Computed values

r²SCAN gives the (10-17) Y2AgS surface (R-3m, rhombohedral) a work function φ of 3.10 eV.
r²SCAN predicts that the (10-12) delta-AuSn surface (P63/mmc, hexagonal) has a work function φ of 4.65 eV.